Calculated properties

r2SCAN run on Cs4FrHBr4 (space group I4/m), +3% uniaxial strain along [100], other dimensions held finished: calculated minimum direct band gap = 3.533 eV
QSGW run on KGeH3 (space group R3m) finished: calculated minimum direct band gap = 3.781 eV
GW (G0W0 from HSE06) run on CsCdTlCl6 (space group P312) finished: calculated minimum direct band gap = 5.351 eV
HSE06 run on ZnBeS2 (space group P-4m2), +3% biaxial strain in the (001) plane finished: calculated minimum direct band gap = 4.149 eV
r2SCAN+D3(BJ)-ATM run on Mg5CaP4 (space group P-3m1), +0.8% biaxial strain in the (0001) plane finished: calculated minimum direct band gap = 2.549 eV
r2SCANh run on LiNa3Cs2AsP (space group Pm) finished: calculated minimum direct band gap = 1.196 eV
HSE06 run on OsP4 (osmium tetraphosphide) (space group C222_1), on the lattice of FeP4 finished: calculated minimum direct band gap = 1.872 eV [expt.: unstrained OsP4 (h, triclinic, P-1): band gap = 0.6 eV (powder, 450 to 500 K, thermal gap, twice the resistivity activation energy, resistivity vs temperature)]
TPSSh run on Zn4S2SeTe (space group I-42m) finished: calculated minimum direct band gap = 2.115 eV